Formula	Space group	System	Functional	Remark	Result	expt.
HfAuCoZn	F-43m, no. 216	-	SCAN	not the ground state	theoretical band-gap energy 0.0 eV	-
ordered GaP0.5As0.5	P3m1, no. 156	ε_biax = +1% in the (0001) plane	r2SCAN	-	length of lattice vector a 3.955 Å; c 6.441 Å; density 4.669 g/cm3; average distance from each atom to its closest neighbor 2.397 Å; smallest first-neighbour distance of phosphorus 2.373 Å; distance from P to its farthest first-shell neighbor 2.405 Å	-
Heusler NbRu2Al	-	ε_biax = +1.5% in the (001) plane	r2SCAN	-	lowest q = 0 optical phonon frequency ν_opt (minus sign if imaginary) 193.3 cm^-1	-
AgTlGeF6	P312	-	BLYP	-	formation enthalpy -2.1 eV atom⁻¹	-
BaSO3	P21/m, no. 11	-	r2SCAN	-	density 4.428 g/cm3; average distance from each atom to its closest neighbor 1.783 Å; length of lattice vector a 4.656 Å; length of lattice vector b 5.494 Å; c 6.630 Å; β angle of the conventional unit cell 106.0 °	density = 4.44 g/cm³
Zr3N	R-3c, no. 167	-	PBEsol	-	formation enthalpy -1.0 eV atom⁻¹	-
MgBeGe2As4	I-4, no. 82	-	optPBE-vdW	-	theoretical band-gap energy 0.5 eV	-
CuAl3As2Se2	P-4m2, no. 115	-	PBEsol	-	atomic volume 22 Å³/atom	-
Li4Sr3SnGeN6	Cm, no. 8	-	r2SCAN	-	atomic volume 14 Å³/atom	-
YHf2B6	P6/mmm, no. 191	at the lattice parameters of ScHf2B6	r2SCAN	-	N(E) within ~0.2 eV of E_F 0.138 states/eV per atom	-
Co2Al3	P-3m1, no. 164	-	AM05	-	N(E) within ~0.2 eV of E_F 0.785 states/eV per atom	-
Cu3AsS4	P-43m, no. 215	ε_biax = +1.6% in the (001) plane	PET-OMAD-S (machine-learned potential)	-	strain energy per atom 2.117 meV per atom; average in-plane stress (σ_xx + σ_yy)/2 (tensile > 0) 1.167 GPa	-
Ca4I5Cl3	Cm	-	r²SCAN+rVV10	doubtful	effective mass of electrons 1.01 m_e	-
ordered Cd0.5Zn0.5Se	R3m, no. 160	ε_biax = -1% in the (0001) plane	vdW-DF2	-	atomic volume 28 Å³/atom	-
WCo2Ni	I4/mmm	-	LDA	-	formation enthalpy -0.1 eV atom⁻¹	-
Sc2TiB6	P6/mmm, no. 191	-	LDA (VWN)	-	N(E) within ~0.2 eV of E_F 0.280 states/eV per atom	-
ordered Mg0.75Hg0.25S	P-43m, no. 215	under 2 GPa	GAM	-	atomic volume 23 Å³/atom	-
SrAg2PbS4	I-42m	-	HSE06	-	lowest q = 0 optical phonon frequency ν_opt (minus sign if imaginary) 53.55 cm^-1	-
CaMgIn	P4/nmm	-	SCAN	-	atomic volume 28 Å³/atom	-
CaMgO2	Pmmn, no. 59	-	PBEsol	-	atomic volume 12 Å³/atom	-
BaGe2Sn3	P6/mmm, no. 191	-	TM	-	theoretical band-gap energy 0.0 eV	-
LiCaP	P63/mmc, no. 194	-	PBEsol+D3	-	hole effective mass (harmonic mean over directions) 0.236 m_e; G_H 47.42 GPa; Hill Young's modulus E_H 110.2 GPa; C11 132.1 GPa; C12 26.63 GPa	-
CdZnGe	Cmcm, no. 63	-	PBEsol	doubtful: the cell's symmetry or starting geometry may have kept it from a lower structure	atomic volume 20 Å³/atom	-
Mo2RuRh3Si2	I4mm	-2.4% uniaxial strain along [110], other dimensions held	LAK	-	N(E) within ~0.2 eV of E_F 0.418 states/eV per atom	-